DFT results

formula	case	method	remark	overall barrier (largest rise from any state to a later one, desorption included) [eV]
MgCl2(10-14)	ligand transfer Cl* + Hacnac → acnac* + HCl (acnac = 4-iminopent-2-en-2-olate), which hands acnac to a top Mg atom (originally bonded to 5 Cl), 1.56 nm² cell	RPBE//r²SCAN+rVV10	r2SCAN+rVV10 missed its lab check on barriers; the product has a lower form	1.75